DFT results

compound; symmetry; system; theory; density of states within about 0.2 eV of the Fermi level [states/eV per atom]
Zn2AgPd(110); Fm-3m, cubic; 6.5 Å film; rev-vdW-DF2; 0.384